Aluminum replacing gallium complexed with titanium replacing gallium in β-Ga2O3 (charge 0, spin 1/2, on the Ga site with 6 O at a mean 2.00 Å and the Ga site with 6 O at a mean 2.00 Å, about C1 symmetry, nucleus: Ga with 4 O at 1.82 to 1.86 Å, 3.33 Å from the atom with the most spin) was studied in PBEsol on HSE06 geometries (remark: rough, as it's sensitive to the k-mesh; the isotropic part lacks core polarization), where its Fermi contact term for ⁶⁹Ga equals 16.2 MHz and its dipolar hyperfine coupling T(⁶⁹Ga) (A∥ = A_iso + 2T) equals 0.90 MHz.

Within hybrid DFT (HSE06), O on N's site next to a vacancy of N in wurtzite GaN (space group P63mc) (charge +1, spin 1/2, about Cs symmetry, nucleus: Ga with 3 N at 1.94 to 1.97 Å, 3.12 Å from the atom with the most spin, mean of 2 alike) (remark: the isotropic part lacks core polarization) is found to have a Fermi contact term for ⁶⁹Ga of 627 MHz and a dipolar hyperfine coupling T(⁶⁹Ga) (A∥ = A_iso + 2T) of 31.7 MHz.

Within r2SCAN on HSE06 geometries, Si on As's site next to Si on As's site in zinc-blende GaAs (space group F-43m) (charge -1, spin 1/2, about C2v symmetry, nucleus: Ga with 1 Si at 2.38 Å and 3 As at 2.46 to 2.48 Å, 2.38 Å from the atom with the most spin, mean of 4 alike) (remark: probably depends on the cell's size; the isotropic part lacks core polarization; in a test radical the isotropic part was over 25% off the all-electron value) is found to have a Fermi contact term for ⁶⁹Ga of -22.3 MHz and a dipolar hyperfine coupling T(⁶⁹Ga) (A∥ = A_iso + 2T) of -0.77 MHz.